PET-MAD-S 1.6 (machine-learned potential) predicts that NbTaRuC (P6̄m2) has a formation energy per atom of -0.48 eV atom⁻¹. DFT (r2SCAN) gives NbSiC (P4/nmm) a formation energy per atom of -0.11 eV atom⁻¹. DFT (r2SCAN) gives TaNbC₂ (P4̄m2) a formation energy per atom of -0.20 eV atom⁻¹. DFT-PBEsol predicts that Sc₃Rh₂Au (P3̄m1) has a formation energy per atom of -0.88 eV atom⁻¹.